First-principles data

According to HSE, an O atom (bonded to 4 Hf at 2.07 to 2.30 Å; 2.1 Å from the defect's centre; 5.2 Å into the monoclinic HfO2 from the interface) at interstitial H (charge -1; 4.5 Å into the monoclinic HfO2 from the interface) in a stack of monoclinic HfO2(001)/amorphous SiO2 stack (remark: one small model of the interface) has a net charge on O from ground-state IAO population analysis of -0.77 e.
According to HSE, an added O atom (bonded to 2 Si at 1.63 Å with an angle of 135°; 1.9 Å into the amorphous SiO2 from the interface) at an N dangling bond (backed by two Si) with O in place of the N (charge 0; 1.9 Å into the amorphous SiO2 from the interface) in a stack of nitrided SiO2 on Si(001) (remark: one small model of the interface) has a net charge on O from ground-state IAO population analysis of -0.92 e.